When WMoO6 (Pmm2) (+0.75% uniaxial strain along [001]) is calculated with DFT (LDA) (remark: doubtful: the gap is so narrow that the bands may be crossed or inverted), the calculated band gap is 0.02 eV.
When Cd2BiBr (P3m1) is calculated with PBE+D3(BJ), the calculated band gap is 0.00 eV.
When HfSSe (R3m) (+1% uniaxial strain along [1-100]) is calculated with PBE+D3(BJ), the calculated band gap is 0.32 eV.
We ran DFT (PBE) on AgIn (P-3m1) (+2% biaxial strain in the (0001) plane) and found that its calculated band gap is 0.00 eV.
We ran HSE06@PBE on Li2NbBiO6 (R-3) and found that its calculated band gap is 2.50 eV.
When zinc-blende BP is calculated with DFT (r2SCAN), the calculated band gap is 1.42 eV. As measured, it has a band gap of 2.0 eV (adamantine, 300 K).
When Sb2AsPO10 (C2) (-1.5% uniaxial strain along [001]) is calculated with PBE+D3, the calculated band gap is 2.13 eV.
We ran DFT (LDA) on Ag3Au3Sn2 (Pm) (on the lattice of Ag3Cu3Sn2) and found that its calculated band gap is 0.00 eV.
When PbCdS2O6 (Pm) (+3% uniaxial strain along [001]) is calculated with HSE06@PBE, the calculated band gap is 4.01 eV.
When KTi2CP (P4mm) (-2.25% biaxial strain in the (110) plane) is calculated with DFT (PBEsol), the calculated band gap is 0.00 eV.
We ran DFT (PBE) on RbLiNb2O6 (R3) and found that its calculated band gap is 3.99 eV.
We ran DFT (r2SCAN) on lautite (CuAsS) (Pnma) (+1% biaxial strain in the (001) plane) and found that its calculated band gap is 0.00 eV.